Simulation summary

## ordered ScMnSi0.25Ge0.75 in Pm
HISS results
remark: not the ground state; doubtful: it includes the strain energy of another functional's geometry
mixing energy relative to ScMnSi and ScMnGe in the Pnma structure: -2.032 meV per atom